Calculated properties

ordered Ti$_{0.5}$Zr$_{0.5}$GeAs in P4mm was studied in DFT (r2SCAN), where its bulk modulus B$_0$ equals 119 GPa.
TlGaO2Cl2 in C2/c was studied in MACE-MPA-0+D3(BJ) (machine-learned potential), where its bulk modulus B$_0$ equals 32 GPa.
Within SevenNet-l3i5 (machine-learned potential), MgGe4Se5 in C2/m is found to have a bulk modulus B$_0$ of 55 GPa.
Within PET-MAD-S 1.6 (machine-learned potential), Sr7CaAs4 in R3m is found to have a bulk modulus B$_0$ of 24 GPa.
BaAu$_2$Zn$_2$ in I4/mmm was studied in PET-OMAD-S (machine-learned potential), where its bulk modulus B$_0$ equals 65 GPa.
Within DFT (PBEsol), ZnAl2HfN4 in I-42m is found to have a bulk modulus B$_0$ of 178 GPa.
Within DFT (PBEsol), Na2TlTaSe4 in I-42m is found to have a bulk modulus B$_0$ of 24 GPa.
Within DFT (PBEsol), Ba$_3$LaY$_3$O$_9$ in R3 is found to have a bulk modulus B$_0$ of 109 GPa.
Within DFT (PBEsol), ordered Mg$_{0.5}$Cd$_{0.5}$Se$_{0.25}$Te$_{0.75}$ in Fmm2 is found to have a bulk modulus B$_0$ of 41 GPa.
BaPbSO$_6$ in P312 was studied in PET-MAD-S 1.6 (machine-learned potential), where its bulk modulus B$_0$ equals 100 GPa.
Within DFT (PBEsol), Ti$_2$Ru$_3$P$_2$ in R3m is found to have a bulk modulus B$_0$ of 231 GPa.
Within PET-MAD-S 1.6 (machine-learned potential), Ta$_3$ZrC$_4$ in P-6m2 is found to have a bulk modulus B$_0$ of 237 GPa.
Within DFT (PBEsol), ordered MgHf$_{0.5}$Ti$_{0.5}$Ag$_4$ in Immm is found to have a bulk modulus B$_0$ of 112 GPa.
Within hybrid DFT (HSE06), La$_2$ZnGe in Fm-3m is found to have a bulk modulus B$_0$ of 58 GPa.
La$_6$As$_3$PSe$_2$ in C2 was studied in SevenNet-0 (machine-learned potential), where its bulk modulus B$_0$ equals 66 GPa.
Within DFT (PBEsol), YLa$_2$Al$_2$ in Cmmm is found to have a bulk modulus B$_0$ of 42 GPa.
SrPtGa$_3$ in I4mm was studied in DFT (PBEsol), where its bulk modulus B$_0$ equals 78 GPa.
Within hybrid DFT (HSE06), Mg4ZnSe5 in R3m is found to have a bulk modulus B$_0$ of 51 GPa.
Sr2ZnSi in Amm2 was studied in DFT (PBEsol), where its bulk modulus B$_0$ equals 35 GPa.
Within PET-OMat-S (machine-learned potential), ordered PbS$_{0.25}$Se$_{0.5}$Te$_{0.25}$ in P2/m is found to have a bulk modulus B$_0$ of 45 GPa.
Within MACE-MPA-0 (machine-learned potential), Cu2SiO4 in I-42d is found to have a bulk modulus B$_0$ of 115 GPa.
Mg2ZrCu in P4/mmm was studied in SevenNet-0 (machine-learned potential) (remark: doubtful: it relaxed to a cell whose proportions differ from the given one's by over 8%), where its bulk modulus B$_0$ equals 67 GPa.
ordered Al$_{0.25}$Ga$_{0.75}$Te in Pm-3m was studied in PET-MAD-S 1.6 (machine-learned potential), where its bulk modulus B$_0$ equals 56 GPa.
Within DFT (PBEsol), Hg$_6$S$_2$Te$_3$Se in P1 is found to have a bulk modulus B$_0$ of 48 GPa.
Within PBE0, MgYInSiO$_6$ in R3 is found to have a bulk modulus B$_0$ of 148 GPa.
LiCaN in P4$_2$/mmc was studied in DFT (PBEsol), where its bulk modulus B$_0$ equals 69 GPa.
ordered PtAs$_{0.5}$P$_{1.5}$ in P2$_1$ was studied in DFT (PBEsol), where its bulk modulus B$_0$ equals 185 GPa.
Within hybrid DFT (HSE06), CaFePtSi$_2$ in I-4m2 is found to have a bulk modulus B$_0$ of 130 GPa.
Within DFT (PBEsol), Ga$_6$N$_2$Sb$_3$As in P1 is found to have a bulk modulus B$_0$ of 72 GPa.
NiPtAu$_8$ in P4/m was studied in EAM (force field), where its bulk modulus B$_0$ equals 167 GPa.
Within PET-OMat-S (machine-learned potential), ordered Rb$_{0.5}$K$_{0.5}$CaSb in P4mm is found to have a bulk modulus B$_0$ of 18 GPa.
GeSi2C2Sn in P3m1 was studied in DFT (LDA), where its bulk modulus B$_0$ equals 130 GPa.